Q: What does r²SCAN give for MgCr3(SO4)6 (R3)?
A: The calculated bandgap is 0.05 eV.

Task: estimate the r2SCAN+rVV10 result for the (010) surface of HgCdTe2 (Cm) (ending in HgCdTe2 over HgCdTe2, from the bulk band edges).
Answer: VBM depth below vacuum 5.25 eV